First-principles data

Zn2SnO4 (P4122):Sb_Sn 25%, 3.1×10²¹ cm⁻³, neutral dopants in a periodic supercell, undoped r2SCAN lattice parameters, without SOC by TASK on r2SCAN geometries (remark: not checked against measurements) → VBM energy of the doped crystal relative to the pristine VBM, after alignment at the host cores -0.070 eV, unfolded spectral weight of the valence band maximum 99 %, antimony character of the valence band edge 0.2 %, host-core-aligned shift of the conduction band minimum (CBM) with doping -0.419 eV, retained spectral weight at the conduction band minimum (CBM) 93 %, Sb-projected weight of the conduction-band edge 15 %
antimony-doped 2H-WS2 (P63/mmc) at a doping level of 7.7×10²⁰ atoms/cm³ (2.08% S-site substitution), neutral dopants periodically arranged in the layered bulk, cell fixed to the undoped r2SCAN+rVV10 one, spin-orbit interaction omitted by r2SCAN on r2SCAN+rVV10 geometries (remark: not checked against measurements) → VBM energy of the doped crystal relative to the pristine VBM, after alignment at the host cores 0.074 eV, unfolded spectral weight of the valence band maximum 96 %, antimony character of the valence band edge 2.5 %, host-core-aligned shift of the conduction band minimum (CBM) with doping 0.007 eV, retained spectral weight at the conduction band minimum (CBM) 97 %, Sb-projected weight of the conduction-band edge 0.8 %
AlN (P63mc) with O on 2.78% of the N sites (1.3×10²¹ cm⁻³), periodic array of neutral dopants, at the undoped r2SCAN lattice, no spin-orbit coupling by HSE06 on r2SCAN geometries (remark: not checked against measurements) → VBM energy of the doped crystal relative to the pristine VBM, after alignment at the host cores -0.061 eV, unfolded spectral weight of the valence band maximum 97 %, oxygen character of the valence band edge 0.4 %, host-core-aligned shift of the conduction band minimum (CBM) with doping -0.402 eV, retained spectral weight at the conduction band minimum (CBM) 87 %, O-projected weight of the conduction-band edge 5.9 %
ZnO (P63mc) with Ge on 2.08% of the Zn sites (8.8×10²⁰ cm⁻³), periodic array of neutral dopants, at the undoped r2SCAN lattice, site symmetry 3m, no spin-orbit coupling by HSE06 on r2SCAN geometries (remark: not checked against measurements) → VBM energy of the doped crystal relative to the pristine VBM, after alignment at the host cores -0.034 eV, unfolded spectral weight of the valence band maximum 90 %, germanium character of the valence band edge 0.0 %, host-core-aligned shift of the conduction band minimum (CBM) with doping -0.310 eV, retained spectral weight at the conduction band minimum (CBM) 96 %, Ge-projected weight of the conduction-band edge 2.9 %
Si3Ge (P-4m2) with Sn on 1.04% of the Si sites (3.8×10²⁰ cm⁻³), ordered alloy, periodic array of neutral dopants, site beside 2 Si and 2 Ge, at the undoped r2SCAN lattice, site symmetry mm2, no spin-orbit coupling by r²SCAN (remark: not checked against measurements; another form is close in energy, and other methods may prefer it) → VBM energy of the doped crystal relative to the pristine VBM, after alignment at the host cores 0.020 eV, unfolded spectral weight of the valence band maximum 98 %, tin character of the valence band edge 2.2 %, host-core-aligned shift of the conduction band minimum (CBM) with doping 0.000 eV, retained spectral weight at the conduction band minimum (CBM) 99 %, Sn-projected weight of the conduction-band edge 0.7 %
Ga-site-doped GaP (F-43m) with 7.7×10²⁰ Ge atoms per cm³ (3.12% of that sublattice), neutral dopants in a periodic supercell, undoped r2SCAN lattice parameters, without SOC by r²SCAN (remark: not checked against measurements; its carriers are neither clearly free nor bound) → VBM energy of the doped crystal relative to the pristine VBM, after alignment at the host cores -0.035 eV, unfolded spectral weight of the valence band maximum 100 %, germanium character of the valence band edge 0.5 %
MgZnO2 (Pmc21) with Ga on 6.25% of the Mg sites (1.3×10²¹ cm⁻³), ordered alloy, periodic array of neutral dopants, at the undoped r2SCAN lattice, no spin-orbit coupling by LAK on r2SCAN geometries (remark: not checked against measurements) → VBM energy of the doped crystal relative to the pristine VBM, after alignment at the host cores -0.042 eV, unfolded spectral weight of the valence band maximum 97 %, gallium character of the valence band edge 0.2 %, host-core-aligned shift of the conduction band minimum (CBM) with doping -0.159 eV, retained spectral weight at the conduction band minimum (CBM) 97 %, Ga-projected weight of the conduction-band edge 4.0 %
InAs (F-43m) with 6.25% of the As atoms replaced by Cl (1.1×10²¹ cm⁻³), periodic array of neutral dopants, at the undoped r2SCAN+rVV10 lattice, site symmetry mm2, no spin-orbit coupling by HSE06 on r2SCAN geometries (remark: not checked against measurements; the host is distorted throughout the cell) → VBM energy of the doped crystal relative to the pristine VBM, after alignment at the host cores -0.129 eV, unfolded spectral weight of the valence band maximum 79 %, chlorine character of the valence band edge 1.1 %
In2O3:Pb (Ia-3, 6.25% of In sites, [Pb] = 1.9×10²¹ cm⁻³), r2SCAN cell dimensions of the dopant-free crystal, periodic neutral dopants on 6-coordinate sites with O ligands, local point group 2, spin-orbit effects excluded by r²SCAN (remark: not checked against measurements; another form is close in energy, and other methods may prefer it; its carriers are neither clearly free nor bound) → VBM energy of the doped crystal relative to the pristine VBM, after alignment at the host cores -0.051 eV, unfolded spectral weight of the valence band maximum 99 %, lead character of the valence band edge 0.4 %, valence band edge spin splitting (minority minus majority) 0.009 eV
In-site-doped InSb (F-43m) with 2.3×10²⁰ Ge atoms per cm³ (1.56% of that sublattice), ordered neutral dopants, r2SCAN+rVV10 lattice parameters of the pristine host, spin-orbit coupling neglected by r²SCAN (remark: not checked against measurements; its carriers are neither clearly free nor bound) → VBM energy of the doped crystal relative to the pristine VBM, after alignment at the host cores -0.015 eV, unfolded spectral weight of the valence band maximum 99 %, germanium character of the valence band edge 0.1 %
BAs (F-43m) with 3.12% of the B atoms replaced by Ge (1.1×10²¹ cm⁻³), neutral dopants in a periodic supercell, undoped r2SCAN lattice parameters, without SOC by r²SCAN (remark: not checked against measurements) → VBM energy of the doped crystal relative to the pristine VBM, after alignment at the host cores -0.035 eV, unfolded spectral weight of the valence band maximum 99 %, germanium character of the valence band edge 1.9 %, host-core-aligned shift of the conduction band minimum (CBM) with doping -0.113 eV, retained spectral weight at the conduction band minimum (CBM) 98 %, Ge-projected weight of the conduction-band edge 5.0 %
Al-site-doped AlSb (F-43m) with 5.4×10²⁰ Ge atoms per cm³ (3.12% of that sublattice), ordered neutral dopants, r2SCAN+rVV10 lattice parameters of the pristine host, spin-orbit coupling neglected by r²SCAN (remark: not checked against measurements) → VBM energy of the doped crystal relative to the pristine VBM, after alignment at the host cores -0.017 eV, unfolded spectral weight of the valence band maximum 100 %, germanium character of the valence band edge 0.6 %, valence band edge spin splitting (minority minus majority) 0.003 eV, host-core-aligned shift of the conduction band minimum (CBM) with doping 0.010 eV, retained spectral weight at the conduction band minimum (CBM) 88 %
InN (space group P63mc) doped with 2.0×10²¹ cm⁻³ C (6.25% of the In sublattice), periodic neutral doping, host r2SCAN lattice, single mirror plane at the site, without spin-orbit coupling by HSE06 on r2SCAN geometries (remark: not checked against measurements; the host is distorted throughout the cell; its carriers are neither clearly free nor bound) → VBM energy of the doped crystal relative to the pristine VBM, after alignment at the host cores -0.022 eV, unfolded spectral weight of the valence band maximum 58 %, carbon character of the valence band edge 0.2 %
cubic BN (F-43m) with Si on 1.56% of the N sites (1.3×10²¹ cm⁻³), periodic array of neutral dopants, at the undoped r2SCAN lattice, site symmetry 3m, no spin-orbit coupling by HSE06 on r2SCAN geometries (remark: not checked against measurements; another form is close in energy, and other methods may prefer it) → VBM energy of the doped crystal relative to the pristine VBM, after alignment at the host cores -0.181 eV, unfolded spectral weight of the valence band maximum 82 %, silicon character of the valence band edge 1.1 %, valence band edge spin splitting (minority minus majority) 0.029 eV, host-core-aligned shift of the conduction band minimum (CBM) with doping -0.004 eV, retained spectral weight at the conduction band minimum (CBM) 98 %
germanium-doped 2H-WS2 (P63/mmc) at a doping level of 7.7×10²⁰ atoms/cm³ (2.08% S-site substitution), bulk layered crystal, periodic neutral dopants, undoped r2SCAN+rVV10 lattice, site symmetry 3m, no SOC by LAK on r2SCAN+rVV10 geometries (remark: not checked against measurements; another form is close in energy, and other methods may prefer it) → VBM energy of the doped crystal relative to the pristine VBM, after alignment at the host cores 0.067 eV, unfolded spectral weight of the valence band maximum 92 %, germanium character of the valence band edge 3.2 %, valence band edge spin splitting (minority minus majority) 0.080 eV, host-core-aligned shift of the conduction band minimum (CBM) with doping 0.013 eV, retained spectral weight at the conduction band minimum (CBM) 98 %
2H-MoS2 (P63/mmc) doped on the S site to I/(I + S) = 6.25% (2.3×10²¹ cm⁻³), neutral dopants periodically arranged in the layered bulk, cell fixed to the undoped r2SCAN+rVV10 one, spin-orbit interaction omitted by LAK on r2SCAN+rVV10 geometries (remark: not checked against measurements) → VBM energy of the doped crystal relative to the pristine VBM, after alignment at the host cores 0.001 eV, unfolded spectral weight of the valence band maximum 93 %, iodine character of the valence band edge 0.4 %, host-core-aligned shift of the conduction band minimum (CBM) with doping -0.204 eV, retained spectral weight at the conduction band minimum (CBM) 86 %, I-projected weight of the conduction-band edge 5.0 %
GaAlAs2 (P-4m2) containing 1.4×10²¹ Be atoms/cm³ in place of 12.5% of the Al atoms, neutral dopants arranged periodically in an ordered alloy, fixed undoped r2SCAN cell, without spin-orbit interaction by r²SCAN (remark: not checked against measurements) → VBM energy of the doped crystal relative to the pristine VBM, after alignment at the host cores 0.128 eV, unfolded spectral weight of the valence band maximum 99 %, beryllium character of the valence band edge 1.3 %, host-core-aligned shift of the conduction band minimum (CBM) with doping 0.070 eV, retained spectral weight at the conduction band minimum (CBM) 100 %, Be-projected weight of the conduction-band edge 0.7 %
P-site-doped GaP (F-43m) with 3.9×10²⁰ C atoms per cm³ (1.56% of that sublattice), neutral dopants in a periodic supercell, undoped r2SCAN lattice parameters, without SOC by TASK on r2SCAN geometries (remark: not checked against measurements) → VBM energy of the doped crystal relative to the pristine VBM, after alignment at the host cores 0.031 eV, unfolded spectral weight of the valence band maximum 99 %, carbon character of the valence band edge 1.4 %, host-core-aligned shift of the conduction band minimum (CBM) with doping 0.028 eV, retained spectral weight at the conduction band minimum (CBM) 99 %, C-projected weight of the conduction-band edge 0.2 %
carbon-doped 2H-MoSe2 (P63/mmc) at a doping level of 6.7×10²⁰ atoms/cm³ (2.08% Se-site substitution), neutral dopants periodically arranged in the layered bulk, cell fixed to the undoped r2SCAN+rVV10 one, spin-orbit interaction omitted by r2SCAN on r2SCAN+rVV10 geometries (remark: not checked against measurements) → VBM energy of the doped crystal relative to the pristine VBM, after alignment at the host cores -0.141 eV, unfolded spectral weight of the valence band maximum 79 %, carbon character of the valence band edge 3.0 %, host-core-aligned shift of the conduction band minimum (CBM) with doping -0.004 eV, retained spectral weight at the conduction band minimum (CBM) 91 %, C-projected weight of the conduction-band edge 1.4 %
BAs (F-43m) with 6.25% of the B atoms replaced by Mg (2.3×10²¹ cm⁻³), neutral dopants in a periodic supercell, undoped r2SCAN lattice parameters, without SOC by r²SCAN (remark: not checked against measurements) → VBM energy of the doped crystal relative to the pristine VBM, after alignment at the host cores 0.398 eV, unfolded spectral weight of the valence band maximum 77 %, magnesium character of the valence band edge 2.6 %, host-core-aligned shift of the conduction band minimum (CBM) with doping 0.147 eV, retained spectral weight at the conduction band minimum (CBM) 90 %, Mg-projected weight of the conduction-band edge 1.5 %
cubic SrTiO3 (Pm-3m) doped with Cl on 2.08% of the O sites (1.0×10²¹ cm⁻³), neutral dopants in a periodic supercell, undoped r2SCAN lattice parameters, without SOC by HSE06 on r2SCAN geometries (remark: not checked against measurements; forms that distort the whole host were lower) → VBM energy of the doped crystal relative to the pristine VBM, after alignment at the host cores -0.054 eV, unfolded spectral weight of the valence band maximum 96 %, chlorine character of the valence band edge 1.4 %, host-core-aligned shift of the conduction band minimum (CBM) with doping 0.023 eV, retained spectral weight at the conduction band minimum (CBM) 96 %, Cl-projected weight of the conduction-band edge 0.2 %
P-site-doped GaP (F-43m) with 3.9×10²⁰ Ge atoms per cm³ (1.56% of that sublattice), neutral dopants in a periodic supercell, undoped r2SCAN lattice parameters, without SOC by r²SCAN (remark: not checked against measurements) → VBM energy of the doped crystal relative to the pristine VBM, after alignment at the host cores 0.145 eV, unfolded spectral weight of the valence band maximum 79 %, germanium character of the valence band edge 8.8 %, host-core-aligned shift of the conduction band minimum (CBM) with doping 0.023 eV, retained spectral weight at the conduction band minimum (CBM) 99 %, Ge-projected weight of the conduction-band edge 0.2 %